formula, space group, case, method, remark, principal ¹¹⁵In hyperfine coupling constant of smallest magnitude [MHz], intermediate-magnitude principal value of the ¹¹⁵In hyperfine tensor [MHz], largest-magnitude principal value of the ¹¹⁵In hyperfine tensor [MHz]
cubic In₂O₃, -, "gallium incorporated on the indium sublattice, charge +1, spin 1/2, on the In site with 6 O at a mean 2.18 Å, about C1 symmetry, nucleus: In with 6 O at 2.11 to 2.34 Å, 2.34 Å from the atom with the most spin", HSE06, the isotropic part lacks core polarization, -35.3, -36.8, -42.1
InGaZnO₄, P2/m, "zinc vacancy, Ga and Zn ordered in rows, charge +1, spin 1/2, about C1 symmetry, nucleus: In with 6 O at 2.15 to 2.23 Å, 4.69 Å from the atom with the most spin", HSE06, the state is in doubt; the isotropic part lacks core polarization, -6.85, -7.29, -7.64
zincblende InP, -, "phosphorus interstitial, charge +2, spin 1/2, about C3v symmetry, nucleus: In with 5 P at 2.50 to 2.91 Å, 2.91 Å from the atom with the most spin, mean of 3 alike", HSE06, this charge is never the stable one; the isotropic part lacks core polarization, 82.5, 85.8, 88.6
diamond cubic Si, Fd3̄m, "boron–indium complex (B(Si)–In(Si)), charge -1, spin 1/2, about C3v symmetry, nucleus: In with 1 B at 2.46 Å and 3 Si at 2.56 Å, part of the defect, 2.46 Å from the atom with the most spin", HSE06, the isotropic part lacks core polarization, -105, -105, 155